{"compound": "Ru2CrSn", "space_group": "Fm-3m", "system": "(100) surface, ending in 2 Ru over CrSn", "method": "DFT-r2SCAN", "WF [eV]": 3.9}
{"compound": "alpha-zinc diphosphide", "space_group": "#96", "system": "H interstitial", "method": "r2SCAN with HSE06 band edges", "ε(-1/+1) − Ev [eV]": 1.49, "Ec − ε(-1/+1) [eV]": 0.66}
{"compound": "rutile GeO2", "space_group": "P42/mnm", "system": "Al on Ge's site next to N on O's site", "method": "PBE0", "remark": "Al_Ge–N_O(+3) has rearranged away from the named sites", "ε(-1/+3) − Ev [eV]": 1.53}
{"compound": "4H-SiC", "space_group": "P63mc", "system": "interstitial O next to interstitial O", "method": "DFT-r2SCAN", "pairing energy for (O_i-O_i)× formed from O_i× + O_i× (energy cost of separating the pair) [eV]": 1.12, "pairing energy for (O_i-O_i)′′ formed from O_i′′ + O_i× (energy cost of separating the pair) [eV]": 1.39}
{"compound": "Al2GaSb3", "space_group": "#9", "system": "Sb vacancy defect, at (0.12, 0.08, 0.37) on Wyckoff site 4a, growth optimized to form this defect", "method": "r2SCAN+rVV10 with HSE06 band edges", "remark": "further charges may be stable", "ΔEf(q = -3) with the Fermi energy at the VBM [eV]": 5.24}
{"compound": "zircon (ZrSiO4)", "system": "Al–F defect pair (Al_Si–F_O)", "method": "DFT-r2SCAN", "lowest obtained energy ΔE_min at 3.32 Å defect spacing and charge 0, measured from the closest-pair configuration [eV]": 0.76, "lowest obtained energy ΔE_min at 3.56 Å defect spacing and charge 0, measured from the closest-pair configuration [eV]": 0.77, "lowest obtained energy ΔE_min at 4.01 Å defect spacing and charge 0, measured from the closest-pair configuration [eV]": 0.62, "lowest obtained energy ΔE_min at 4.36 Å defect spacing and charge 0, measured from the closest-pair configuration [eV]": 0.78}
{"compound": "DyRbS2", "space_group": "#166", "system": "Cl atom occupying a S lattice site", "method": "r2SCAN+rVV10 with HSE06 band edges", "remark": "4f levels left out", "ε(0/+1) − Ev [eV]": 3.13, "Ec − ε(0/+1) [eV]": 0.06}
{"compound": "wurtzite zinc oxide", "space_group": "#186", "system": "Cl–Li defect pair (Cl_O–Li_Zn)", "method": "DFT-HSE06", "remark": "a level of Li_Zn(0) may be missing; Li_Zn probably holds its hole too weakly here", "pairing energy for Fermi energy at the valence band edge (energy cost of separating the pair) [eV]": 0.77, "pairing energy for neutral defects (energy cost of separating the pair) [eV]": 3.30}
{"compound": "Ge2N6Sr5", "space_group": "#15", "system": "N vacancy defect, Wyckoff position 8f (0.22, 0.07, 0.44)", "method": "r2SCAN with HSE06 band edges", "ε(+2/+3) − Ev [eV]": 0.53, "Ec − ε(+2/+3) [eV]": 1.98, "ε(+1/+2) − Ev [eV]": 0.77, "Ec − ε(+1/+2) [eV]": 1.74, "ε(0/+1) − Ev [eV]": 1.98, "Ec − ε(0/+1) [eV]": 0.53}
{"compound": "VF5 (vanadium pentafluoride)", "space_group": "#62", "system": "(001) slab, F termination above F and 2 F", "method": "r2SCAN+rVV10", "surface formation energy [J m⁻²]": 0.1}
{"compound": "Ga2InN3", "space_group": "#36", "system": "Ga vacancy defect", "method": "DFT-HSE06", "remark": "further charges may be stable", "ε(-2/-1) − Ev [eV]": 1.64, "Ec − ε(-2/-1) [eV]": 0.53}
{"compound": "HoRu2SiC", "space_group": "Cmcm", "method": "DFT-r2SCAN", "formation energy [eV atom⁻¹]": -0.7}
{"compound": "CrTe4Ti", "space_group": "#12", "method": "r2SCAN+rVV10", "distance between the nearest chromium and tellurium atoms [Å]": 2.72, "distance between the nearest titanium and tellurium atoms [Å]": 2.75}
{"compound": "Al4TiO8", "space_group": "C2/m", "system": "F on O's site, site 4i at 0.17 0 0.23, in the growth that favours it most", "method": "r2SCAN with HSE06 band edges", "remark": "further charges may be stable; Its formation energy is below zero at every Fermi level, so either the crystal takes up this defect in bulk, or a competing phase that would limit it isn't listed", "ΔEf(q = +1) with the Fermi energy at the VBM [eV]": -3.69, "ΔEf(q = 0) with the Fermi energy at the VBM [eV]": -0.44}
{"compound": "CaO2", "space_group": "C2/c", "system": "F on O's site", "method": "DD-RSH-CAM", "ε(0/+1) − Ev [eV]": 2.10, "Ec − ε(0/+1) [eV]": 5.47, "ε(-1/0) − Ev [eV]": 3.28, "Ec − ε(-1/0) [eV]": 4.29}
{"compound": "ordered Hg0.5Zn0.5Te", "space_group": "#115", "system": "(001) slab, half a layer of Hg termination above Te", "method": "r2SCAN+rVV10", "perpendicular relaxation of the outermost mercury atoms away from the slab's central plane [Å]": -1.32}
{"compound": "AlGaO3", "space_group": "#33", "system": "F atom occupying an O lattice site, Wyckoff site 4a, x = 0.15, y = 0.83, z = 0.82", "method": "DFT-HSE06", "ε(0/+1) − Ev [eV]": 5.26, "Ec − ε(0/+1) [eV]": 0.02}
{"compound": "corundum-type Mg4Ta2O9", "space_group": "P-3c1", "system": "Cl on O's site, site 12g at 0.03 0.35 0.92", "method": "DFT-HSE06", "spectral width of the emission at T = 300 K (h⁺ capture, initial q = 0) [eV]": 0.74}
{"compound": "O24P6Ti3W", "space_group": "#146", "system": "Al atom occupying a Ti lattice site, Wyckoff site 3a, x = 0, y = 0, z = 0", "method": "r2SCAN with HSE06 band edges", "remark": "further charges may be stable", "spectral width of the emission at T = 300 K (e⁻ capture, initial q = 0) [eV]": 0.79}
{"compound": "BaY2PtO5", "space_group": "P4/mbm", "system": "(100) surface, ending in Y over 2 O", "method": "DFT-r2SCAN", "surface energy averaged over both terminations [J m⁻²]": 1.59, "lowest empty surface level below the bottom of the conduction band [eV]": 1.13, "average tensile surface stress (τ11 + τ22)/2 [N/m]": 0.4}
{"compound": "Ba3LaInO6", "space_group": "R-3c", "system": "(11-20) surface, ending in 2 Ba over 2 O", "method": "DFT-r2SCAN", "surface formation energy [J m⁻²]": 0.7}
{"compound": "Ca3O6Ta", "space_group": "#148", "system": "(21-31) slab, half a layer of O termination above Ta, 2 O and O and, on the other side, half a layer of O termination above O, O, CaO2, 2 Ca, Ta, 2 Ca, CaO2, O, O, 2 O and Ta", "method": "DFT-r2SCAN", "surface energy averaged over both terminations [J m⁻²]": 0.69, "average tensile surface stress (τ11 + τ22)/2 [N/m]": 0.7}
{"compound": "Mg2NiO3", "space_group": "Immm", "system": "(103) surface, ending in Mg2NiO3 over Mg2NiO3", "method": "r2SCAN+U", "surface formation energy [J m⁻²]": 1.1}
{"compound": "Al6F21NaRb2", "space_group": "#5", "system": "O atom occupying a F lattice site, 4c site (0.03, 0.65, 0.29)", "method": "r2SCAN with HSE06 band edges", "remark": "By its imaginary polar vibration the perfect crystal would distort at 0 K, and these numbers are for the undistorted form", "number of unpaired spins in charge state +1": 0.00, "number of unpaired spins in charge state 0": 1, "number of unpaired spins in charge state -1": 0.00}